orthorhombic TiAgKRbOF5 (Imm2, No. 44) by optB86b-vdW (remark: doubtful: it includes the strain energy of another functional's geometry) -> formation energy -2.81 eV/atom